We ran MS-PBEl on substitutional Pt on the Ni site (Pt(Ni)) in NiZrB4 (Cmmm) (1 out of 4) and found that its density of states within about 0.4 eV of the Fermi level is 0.292 states/eV per atom.
We ran PBEsol on a neutral Y vacancy (V(Y)) (16-fold site) in RhY3Si3 (P-1) (28-atom cell, μ_i = μ_i(pure element)) and found that its formation energy is 3.87 eV.